First-principles data

- SiHCl3 on β-Si3N4(0001) with 6.0 F and 6.0 NH per nm², coverage 0.67 per nm², intact: rev-vdW-DF2//r2SCAN+rVV10 (remark: not checked against measurements) E_slab+ads − E_slab − E_ads,free -0.35 eV
- InGaZnO4 quenched into the amorphous state at 270 K ps⁻¹, Zn atom (with a share of the trapped electrons; neighbours O at 2.13, 2.15, 2.17 and 2.18 Å; nearest metal In at 2.64 Å; 2.59 Å from the defect) at interstitial H (charge -1; as a hydroxyl; nearest metals Ga at 2.5 Å, Ga at 2.6 Å, Zn at 2.6 Å, Ga at 2.8 Å and Zn at 2.9 Å): HSE06 ΔSCF on r2SCAN geometries (remark: not checked against measurements; a learned potential made the glass; it may ionize in a larger cell; metals trap two of the electrons, and in HSE06 such forms are almost never as stable as charge +1; without the cell's charged background, about 0.2 eV higher per unit of positive charge) XPS chemical shift ΔE_b of the Zn 2p level relative to its mean in the defect-free film 0.12 eV
- decomposition of adsorbed PO to adsorbed atomic O and P on silicon-terminated PtSi(011) (b < a < c axis convention): harmonic transition-state theory on RPBE//rev-vdW-DF2 (remark: the surface itself rearranges) log10(k_rev/s⁻¹) at 300 °C, per site at unit coverages 10.2
- the reaction MoO(NH3)Cl* → MoO(NH3)* + Cl* on Mo/N-terminated β-Mo2N(001): rev-vdW-DF2 molybdenum-chlorine distance in the activated complex (bond being broken) 3.36 Å, magnitude of the TS imaginary frequency with the slab atoms held fixed 72 cm^-1, net charge on the adsorbate at the saddle point (Bader partitioning) -0.73 e, change in forward activation energy on including zero-point energy -0.03 eV
- cyclo[C(CH2CH3)(O)CHCHCHCH]* + O* → cyclo[C(CH2CH3)(O)CHCCHCH]* + OH* on Rh(211): optB88-vdW//rev-vdW-DF2 (remark: not checked against measurements) reaction energy with each species adsorbed separately 0.17 eV
- Al(N(CH3)2)F fragment adsorbed on the aluminum-terminated (110) surface of Al3Ti: rev-vdW-DF2 net Bader charge of the adsorbate -0.57 e, Δφ on adsorption at 1.4 nm² per adsorbate -0.12 eV, ω_max of the adsorbate (harmonic) 2981 cm^-1
- loss of one Cl atom from adsorbed MoCl5 to the Mo(110) surface, leaving MoCl4* and Cl*, at a zinc precoverage of 14.3 atoms per nm², 1.12 nm² cell: harmonic transition-state theory on RPBE//rev-vdW-DF2 (remark: may be too fast, as any rise to the separated fragments isn't counted) log10 of the rate constant of the forward reaction in s⁻¹ at 200 °C 10.3, log10 of the rate constant of the forward reaction in s⁻¹ at 300 °C 10.7, log10 of the rate constant of the forward reaction in s⁻¹ at 400 °C 11.0, log10 of the reactive sticking coefficient at 300 °C 0.0
- gas-phase dissociative electron attachment e⁻ + GeF(dmamp) → Ge(dmamp)⁻ (rearranged) + F, dmamp: 1-dimethylamino-2-methyl-2-propoxo: PBE0-D3(BJ)//ωB97X-D3(BJ) (remark: not checked against measurements) 0 K thermochemical limit for the reaction 5.37 eV
- MoSi2 in I4/mmm, free-standing 1.17 nm thick (001) film, 9 atomic layers, both faces Si-terminated and cut 1.29 Å above the next Mo layer, with 9.7 H atoms/nm² adsorbed in an ordered layer on the top face: RPBE on rescaled r2SCAN geometries DOS at E_F per conductor atom 0.472 states/(eV atom)
- BN in F-43m, Sn_B: DD-RSH-CAM d_min(Sn–N), q = 0 1.88 Å, distance of the Sn atom from the lattice site, charge 0 0.11 Å
- gaseous Ru(CO)4(NCMe), name: (acetonitrile)tetracarbonylruthenium: ωB97X-D3(BJ) widest C–Ru–N angle 180 °
- the gas-phase dissociation HN3 → N2H + N, parent molecule: hydrazoic acid: ωB97M-V//ωB97X-D3(BJ) (remark: not checked against measurements) D_0 4.36 eV